Simulation summary

HSE06 on r2SCAN geometries gives an O atom (bonded to 1 In and 2 Ga; 3.44 Å from the defect) at interstitial H (charge -1; as a hydroxyl; nearest metals Zn at 2.5 Å, In at 2.7 Å, In at 2.7 Å, In at 2.9 Å and Ga at 3.1 Å) in amorphous mixed oxide of indium, gallium and zinc in the atomic proportions 4:2:3 (remark: such values missed their lab check; a learned potential made the glass; it may ionize in a larger cell; metals trap two of the electrons, and in HSE06 such forms are almost never as stable as charge +1) a ¹⁷O quadrupole coupling C_Q (eQV_zz/h) of 5.25 MHz. HSE06 on r2SCAN geometries gives an O atom (bonded to 1 In, 1 Ga and 1 Zn; 2.82 Å from the defect) at an O vacancy holding one H (charge -1; as H on metal; the missing O was bonded to 3 In; nearest metals In at 2.1 Å, In at 2.1 Å, In at 2.2 Å, Ga at 3.3 Å and In at 3.3 Å) in amorphous In-Ga-Zn oxide (In:Ga:Zn = 2:1:2) (remark: such values missed their lab check; a learned potential made the glass; metals trap two of the electrons, and in HSE06 such forms are almost never as stable as charge +1) a ¹⁷O quadrupole coupling C_Q (eQV_zz/h) of 3.12 MHz.